Calculated properties

monoclinic magnesium metavanadate (MgV2O6) (C2/m, No. 12) was studied in r2SCAN, where its ΔHf equals -2.66 eV/atom. When it is measured, the formation enthalpy is -2208.3 kJ/mol (298 K).

triclinic Mg10ZnCdO12 (P-1, No. 2) was studied in SevenNet-0+D3(BJ) (machine-learned potential), where its ΔHf equals -2.57 eV/atom.

Bi3SbSeS2Te3 (Cm) was studied in PBE+D3(BJ), where its ΔHf equals -0.27 eV/atom.

Within SCAN, cubic Cd3PbSe4 (Pm-3m, No. 221) (remark: doubtful: it includes the strain energy of another functional's geometry) is found to have a ΔHf of -0.54 eV/atom.

rhombohedral Ga2Al3As5 (R3m, No. 160) was studied in PBEsol (remark: doubtful: it includes the strain energy of another functional's geometry), where its ΔHf equals -0.38 eV/atom.

Within PBE, hexagonal molybdenum mononitride (MoN) (P63/mmc, No. 194) is found to have a ΔHf of -0.39 eV/atom. Experiment gives MoN (phase not stated) a formation enthalpy of -17 kcal/mol.

rhombohedral YSc3In3N7 (R3m, No. 160) was studied in PBEsol, where its ΔHf equals -1.07 eV/atom.

MgZn2O3 (Immm) was studied in MACE-MPA-0 (machine-learned potential), where its ΔHf equals -1.90 eV/atom.

Within PBE, monoclinic Cs3TlPb4Br12 (Pm, No. 6) is found to have a ΔHf of -1.32 eV/atom.

Within PBEsol, tetragonal Li2Sn5 (P4/mbm, No. 127) is found to have a ΔHf of -0.24 eV/atom.

tetragonal HfGeTi2O8 (I-4m2, No. 119) was studied in PBEsol, where its ΔHf equals -2.57 eV/atom.

monoclinic Cu4SeSO10 (Cm, No. 8) was studied in LDA (remark: doubtful: it includes the strain energy of another functional's geometry), where its ΔHf equals -0.78 eV/atom.

Within LDA, a two-dimensional structure of trigonal PtSTe (P3m1, No. 156) (layer count 1) (remark: doubtful: it includes the strain energy of another functional's geometry) is found to have a ΔHf of -0.28 eV/atom.

orthorhombic CsPbBrCl2 (Pmn21, No. 31) was studied in PBEsol, where its ΔHf equals -1.52 eV/atom.

monoclinic Mg6SeSTe4 (C2/m, No. 12) was studied in revPBE, where its ΔHf equals -1.00 eV/atom.

HgSb2O6 (P-31m) was studied in r2SCAN, where its ΔHf equals -1.35 eV/atom.